Calculated properties

According to r2SCAN+rVV10, Mn3VSe8 (R-3m) has a magnetisation of 0.46 T and a spin polarisation at Fermi level of 74 %.

At the r2SCAN+rVV10 level, Cs3UNp2Se6 (C2/m, monoclinic) shows a magnetisation of 0.31 T.

At the r2SCAN meta-GGA level, Ba4InPu3O12 (Im-3m, cubic) shows a magnetisation of 0.39 T and a spin polarisation at Fermi level of 100 %.

According to r2SCAN+rVV10, Ba3V2Se3S4 (P63, hexagonal) has a magnetisation of 0.072 T.

At the r2SCAN+U+rVV10 level, KLiWBr6 (P-31c, trigonal) shows a magnetisation of 0.083 T.

At the r2SCAN meta-GGA level, Ni7RhPt2 (P-1, triclinic) shows a magnetisation of 0.65 T and a spin polarisation at Fermi level of -65 %.

According to r2SCAN+rVV10, CsZnUTe3 (Cmcm, orthorhombic) has a magnetisation of 0.16 T.

At the r2SCAN meta-GGA level, CuMn5S8 (F-43m, cubic) shows a magnetisation of 0.46 T and a spin polarisation at Fermi level of 100 %.